Calculated properties

compound  case  functional  remark  min. Si-Si bond distance [angstrom]  length of the longest silicon–silicon bond [angstrom]  interatomic distance of the Si-F bond (substrate to adsorbate) [angstrom]
bare Si(100) p(2×2) surface with tilted dimers  surface Si atom (bonded to 3 Si, and to F of the adsorbate; 0.3 Å below the adsorbate-free surface's top heavy atom; one of 3 alike) beside reacted SF4 (split into FS (on Si) and 3 × F (on Si)), surface coverage 0.85 nm⁻²  r²SCAN+rVV10  other products may be lower  2.36  2.42  1.61